DFT results

r2SCAN+rVV10 gives glassy 56.2Ga$_{2}$O$_{3}$-43.8SiO$_{2}$ (mol%) (remark: a learned potential made the glass) a mass density of 4.228 g cm⁻³, a Young's modulus of elasticity of 90.1 GPa, a mean cationic coordination number ⟨CN⟩ of 4.35, a mean bond length ⟨d⟩ of 1.822 Å and a formation energy of -2.26 eV per atom.